compound & space group & case & theory & remark & result \\
\hline
gas-phase ion-pair formation e⁻ + nPrCHO → nPr⁺ (rearranged) + HCO⁻ + e⁻ & - & parent molecule: butanal & r²SCAN-D4//ωB97X-D3(BJ) & not checked against measurements & thermochemical threshold energy at 0 K 10.29 eV \\
3C-silicon carbide & F4̄3m & Si-site Ru (RuSi), neutral charge state & DFT (PBEsol) & from a small supercell, whose images affect the defect strongly & distance from Ru to C (the 4 nearest C) 1.98 Å; stretching force constant between Ru and C (the 4 nearest C) 10.5 eV/Å² \\
Ta₂AlC MAX phase & P6₃/mmc & - & DFT (PBEsol) & not checked against measurements & Fermi surface area summed over both spins 23.0 Å⁻²; mean Fermi velocity 6.60 ×10⁵ m/s; density of states at the Fermi level 0.349 states/(eV atom) \\
surface step CH₂CCH₂* + O* → CH₂CCH* + OH* on the (211) face of iridium & - & - & RPBE//rev-vdW-DF2 & - & activation barrier from the separately adsorbed reactants 1.68 eV \\
Σ61 (650)[001] symmetric tilt grain boundary in fcc Cu & - & - & r2SCAN meta-GGA & a lower structure may exist; may depend on the cell's size & shortest Cu-Cu distance 2.30 Å \\
2-atom Cu nucleus on low-cristobalite SiO₂(101) covered with 4.9 NH₂ per nm² & - & unreacted adsorbed state & r²SCAN+rVV10 & this method missed its lab check; may include a change of the surface itself; the surface is metastable, as it has a lower form & energy of the heaped or upright form less the flat-lying form 0.19 eV \\
gas-phase reaction GeEt3 → GeEt2 + Et & - & - & a collision-limit estimate on ωB97M-V//PBE0-D3(BJ) & not checked against measurements & log10 of an upper bound on the high-pressure rate constant in s⁻¹ (200 °C) -0.9; log10 of an upper bound on the high-pressure rate constant in s⁻¹ (300 °C) 2.7; log10 of an upper bound on the high-pressure rate constant in s⁻¹ (400 °C) 5.3 \\
non-crystalline In-Ga oxide of metal composition In:Ga = 3:1 & - & O atom (bonded to 4 In; to 3 In without the defect; 2.58 Å from the defect) at interstitial H (charge -1; as a hydroxyl; nearest metals In at 2.5 Å, In at 2.5 Å, In at 2.8 Å, In at 3.0 Å and In at 3.1 Å) & r2SCAN meta-GGA & not checked against measurements; a learned potential made the glass; it may ionize in a larger cell; metals trap two of the electrons, and in HSE06 such forms are almost never as stable as charge +1; includes a lasting rearrangement of the glass; without the cell's charged background, about 0.2 eV higher per unit of positive charge; with the core hole its sign may differ & initial-state O 1s binding-energy shift (relative to its element's mean in the defect-free film) -0.28 eV; initial-state O 1s binding-energy shift (relative to the same atom without the defect) 0.11 eV \\
the gas-phase dissociative electron attachment e⁻ + Mo(O)HCl → Mo(O)H + Cl⁻ & - & - & B2GP-PLYP-D3(BJ)//ωB97X-D3(BJ) & not checked against measurements & thermochemical threshold energy at 0 K 1.22 eV \\
hydroxylated monoclinic ZrO2(-111), with 4.5 bridging OH per nm² & - & reaction O-H* + Ru(EtCp)2 → O-Ru(EtCp)* + EtCpH (Ru(EtCp)2 = bis(ethylcyclopentadienyl)ruthenium) at a full inhibitor layer of (dimethylamino)trimethylsilane (bound by SiMe3(NMe2) + H* → SiC3H9* + C2H7N; 3.0 per nm²), less one molecule per cell,, 1.33 nm² cell, gas at 10 Pa & transition-state theory on ωB97M-V//r²SCAN+rVV10 & not checked against measurements; with estimated vibrations & log10 of the net rate per site in s⁻¹, ignoring competing reactions (150 °C) -31.2; log10 of the net rate per site in s⁻¹, ignoring competing reactions (250 °C) -25.4; log10 of the net rate per site in s⁻¹, ignoring competing reactions (350 °C) -21.6 \\
pre-reaction complex of the gas-phase protolysis RuF₅ + N₂H₄ → Ru(NH₂NH)F₄ + HF & - & spin multiplicity 4 & r²SCAN-D4//ωB97X-D3(BJ) & not checked against measurements; spin-contaminated & enthalpy at 298 K relative to the separated reactants -143.6 kJ/mol \\
gaseous Pt(C8H5F3NO)2 (C8H5F3NO has SMILES [O-]C(=Cc1ccccn1)C(F)(F)F) & - & from the crystal with space group P-1, 2 formula units per primitive cell & r²SCAN on an unrelaxed geometry taken from a crystal & - & energy of the S = 1 state relative to the S = 0 state 220 kJ/mol \\
gaseous MoO2I2⁻ & - & doublet, anion of: diiododioxomolybdenum & ωB97X-D3(BJ) & - & Hirshfeld charge on the Mo atom 0.56 e; Hirshfeld charge on each O atom -0.44 e; Hirshfeld charge on each I atom -0.34 e; Hirshfeld spin population on the Mo atom 0.77; Hirshfeld spin population on each O atom 0.03; Hirshfeld spin population on each I atom 0.08 \\
the gas-phase dissociative ionization e⁻ + BBr3(OMe2) → BBr3⁺ + Me2O + 2 e⁻ & - & - & B2GP-PLYP-D3(BJ)//ωB97X-D3(BJ) & not checked against measurements & thermochemical threshold energy at 0 K 10.90 eV \\
H2O impurity (one molecule, intact or as two OH) in underdense amorphous InGaZnO₄ (4.75 g/cm³) & - & at a site beside a void where it rests at charge 0 as two hydroxyls, with O bonded to Ga at 1.84 Å, In at 2.45 Å, and O bonded to Zn at 1.92 Å, In at 2.25 Å, Fermi level at the conduction band minimum, against water vapour & HISS & a learned potential made the glass; not checked against measurements, and a related check on crystals missed; without dispersion; one site in one model & formation energy (charge 0) -1.48 eV \\
the gas-phase reaction MoOBr → MoO + Br & - & - & CCSD(T)//PBE0-D3(BJ) & not checked against measurements & reaction enthalpy at 298 K 405.6 kJ/mol \\
gas-phase dissociative electron attachment e⁻ + SiMe3(NH2) → SiMe2(NH2) + CH3⁻ & - & - & r²SCAN-D4//ωB97X-D3(BJ) & not checked against measurements & thermochemical threshold energy at 0 K 3.69 eV \\
wurtzite Al0.67Sc0.33N with Zn on 18.8% of the cation sites and compensating vacancies on 6.25% of the N sites & - & stress-free, one quasi-random Al23Sc16Zn9N45 cell & r²SCAN+rVV10 & - & mean Bader charge of Al 2.49 e; mean Bader charge of Sc 1.88 e; mean Bader charge of Zn 1.00 e; mean Bader charge of N -2.14 e \\
surface step CHCHCHCH(C)O* + O* → CHCCHCH(C)O* + OH* on the (111) face of molybdenum & - & - & RPBE//rev-vdW-DF2 & - & activation barrier from the separately adsorbed reactants 1.67 eV \\
fluorinated monoclinic HfO2(-111), with 18.3 F per nm² & - & surface Hf atom (bonded to 3 O and 4 F, and to O of the adsorbate; 2.2 Å below the adsorbate-free surface's top heavy atom) beside intact adsorbed Mo(CO)6, coverage 0.76 per nm² & r²SCAN ΔSCF on r²SCAN+rVV10 geometries & its lab check passed, but had no case like this; the surface is metastable, as it has a lower form; a bond of the surface opens; less sure for a transition metal in a compound & initial-state part of the Hf 4f7/2 shift (relative to the substrate's own line) 0.82 eV \\
ScZn₁₂ intermetallic & I4/mmm & r²SCAN geometry & LAK & - & ballistic conductance per area (across the (001) plane) 0.604 ×10¹⁵ S/m²; ballistic conductance per area (across the (100) plane) 0.382 ×10¹⁵ S/m²; ballistic conductance per area (across the (110) plane) 0.402 ×10¹⁵ S/m²; ballistic conductance per area (across the (101) plane) 0.558 ×10¹⁵ S/m²; ballistic conductance per area (across the (111) plane) 0.529 ×10¹⁵ S/m² \\
gaseous Ni(O)H & - & name: hydridooxonickel & PBE0-D3(BJ)//ωB97X-D3(BJ) & not checked against measurements & anion vertical detachment energy 2.68 eV \\
clean (001) surface of GaAs in the c(4×4)β structure & - & reaction PH2C(CH3)3(g) → PHC(CH3)3* + H* (dissociative adsorption) at the two atoms of one dimer (bare As and bare As), central dimer of the block, 1.28 nm² surface cell & r²SCAN+rVV10 & other bonds change too & length of the new P-As bond in the product 2.39 Å; length of the new H-As bond in the product 1.51 Å \\
(415̄4) twin interface in Ru (hcp) & - & - & r2SCAN meta-GGA & - & radius of the largest interstitial hole, to the nearest nucleus 2.13 Å \\
diamond cubic Si & Fd-3m & B on Si's site next to interstitial Mn, charge +1, spin 5/2, about C3v symmetry, nucleus: Si with 4 Si at 2.35 to 2.36 Å, 4.64 Å from the atom with the most spin, mean of 3 alike & DD-PBE0 on HSE06 geometries & - & net spin on the atom (in its Voronoi cell) 0.011 electrons \\
SiO₂-covered Si(001) (model #3) & - & Si atom (bonded to 4 Si at 2.35 to 2.39 Å; 2.3 Å from the defect's centre; 3.3 Å into the Si from the interface) at a Si vacancy (charge -1; spin moment 1 μB; 4.8 Å into the Si from the interface) in a stack & r²SCAN ΔSCF on HSE06 geometries & atoms' shifts narrowly missed their lab check; one small model of the interface; the mean of any spin-split line; atoms move off their sites; the frozen core made Si's shifts 12% too large in test molecules & core-level Si 2p binding-energy shift (relative to the mean line inside the Si without the defect) -0.41 eV \\
additional O atom in a-Ti₃₅Si₂₂N₄₃ & - & over-barrier hopping only, averaged over simulation cells & RPBE + harmonic transition-state theory on rescaled r²SCAN geometries and vibrations & not checked against measurements; mostly host atoms move at a saddle, so the prefactor is poor; a site's energy may be too low, if the glass itself settled; a most stable site has a host atom moved to another place, and a lower one may have been missed; for H in metallic glasses such barriers are mostly above the measured ones; a learned potential made the glass; may be off by several orders of magnitude & log10 of the diffusivity in m²/s (25 °C) -40.4; log10 of the diffusivity in m²/s (100 °C) -33.6; log10 of the diffusivity in m²/s (400 °C) -21.5 \\
amorphous phase of In-Ga-Zn-O with 4:2:3 cation stoichiometry & - & O atom (bonded to 1 In and 2 Ga at 1.84 to 2.12 Å), melt-quench model no. 5, without defects & r²SCAN with semicore states & such values missed their lab check; a learned potential made the glass & quadrupole coupling C_Q of ¹⁷O 5.36 MHz \\
bare MgO(100) surface & - & N atom (bonded to 2 C and Hf, and to Mg of the surface; N-C 1.46 Å, N-Hf 2.07 Å, N-surface Mg 2.42 Å) of intact adsorbed Hf(NMe2)4, adsorbate coverage of 0.71 per nm² & PBEsol ΔSCF on r²SCAN+rVV10 geometries & its lab check passed, but had no case like this & core-level N 1s binding energy (from the vacuum level of the adsorbate-free surface, calibrated to one measured line) 402.94 eV \\
dissociative electron attachment to gas-phase RuFCl yielding RuCl⁻ + F & - & - & CCSD(T)//ωB97X-D3(BJ) & not checked against measurements & thermochemical threshold energy at 0 K 3.42 eV \\
reaction Rh(acac)(cod)* → Rh(cod)* + acac* on Rh(211) & - & acac: acetylacetonate, cod: 1,5-cyclooctadiene & rev-vdW-DF2 & this method missed its lab check; DFT didn't follow the whole path & activation barrier from the adsorbed reactant 0.29 eV; energy of the transition state relative to the gas-phase reactant -2.65 eV \\
germanium & - & P-Al pair (PGe–AlGe), at the measured lattice, charge 0, atom: P with 3 Ge at 2.40 to 2.41 Å and 1 Al at 2.41 Å, part of the defect & HSE06 ΔSCF on r²SCAN geometries & such values missed their lab check, which had only other elements; one k-point can split like atoms by about 0.3 eV & core-level P 2p binding-energy shift (relative to P on Ge's site at charge +1) -0.53 eV \\